First-principles data

C10H14Cd2Cl4CuN4O8 [P-1] | r2SCAN+rVV10 | elastic constant (C11): 42.7 GPa | elastic constant (C12): 21.9 GPa | elastic constant (C13): 22.2 GPa | elastic constant (C22): 32.0 GPa | elastic constant (C23): 18.5 GPa | elastic constant (C33): 28.3 GPa